Simulation summary

AgCu2AsS4 [Fmm2]
functional: LC-ωPBE
calculated band gap: 6.13 eV